Computed values

NiAg₂Al₄ (No. 107), neutral nickel-on-silver antisite (NiAg) (site 2 of 2), 35-atom simulation cell; LDA; density of states within about 0.4 eV of the Fermi level: 0.391 states/eV per atom
Sc2HfB6 (P6/mmm); HSE06; density of states within about 0.4 eV of the Fermi level: 0.202 states/eV per atom
Ag₃CuIn₃ (No. 194); optPBE-vdW (remark: doubtful); density of states within about 0.4 eV of the Fermi level: 0.331 states/eV per atom
Ti₃PtC₂ (No. 194), neutral carbon self-interstitial (Cᵢ), 48-atom simulation cell; HSE06; density of states within about 0.4 eV of the Fermi level: 0.373 states/eV per atom
Co2Ni3Al5 (C2/m); r2SCAN; density of states within about 0.4 eV of the Fermi level: 0.567 states/eV per atom
HfNb₁₁ (No. 12), neutral hafnium-on-niobium antisite (HfNb) (site 2 of 5), 36-atom simulation cell; r2SCAN; density of states within about 0.4 eV of the Fermi level: 1.338 states/eV per atom
Sc₆SiSe₃S₂ (No. 12); r2SCAN; density of states within about 0.4 eV of the Fermi level: 0.442 states/eV per atom
Co₂NiAgAl₄ (No. 12), iron at the cobalt position (FeCo), substituted fraction x = 1/8; r2SCAN; density of states within about 0.4 eV of the Fermi level: 0.315 states/eV per atom; spin polarisation near the Fermi level: 0.84 %; net spin moment of the cell: 7.231 μB; largest spin moment on one atom: 1.289 μB
Y₄As₃Te (No. 194), iodine at the tellurium position (ITe), substituted fraction x = 1/6; HSE06; density of states within about 0.4 eV of the Fermi level: 0.249 states/eV per atom
VSb₂Se₄ (No. 2), molybdenum at the vanadium position (Mo_V) (site 1 of 2), substituted fraction x = 1/4; r2SCAN+rVV10; density of states within about 0.4 eV of the Fermi level: 0.344 states/eV per atom; spin polarisation near the Fermi level: 10.35 %; net spin moment of the cell: 11.22 μB; largest spin moment on one atom: 2.573 μB
PtNi3GeSi3 (R3); r2SCAN+rVV10; density of states within about 0.4 eV of the Fermi level: 0.366 states/eV per atom
Mn₂Ga₂Se₅, silicon at the gallium position (SiGa) in a sheet, with 12.5% silicon; r2SCAN (remark: not the ground state); density of states within about 0.4 eV of the Fermi level: 0.142 states/eV per atom; spin polarisation near the Fermi level: -23.52 %; net spin moment of the cell: 39.67 μB; largest spin moment on one atom: 4.540 μB